Within DFT-r2SCAN, Si3CO8 (space group C2) is found to have an ε(0) of 3.9.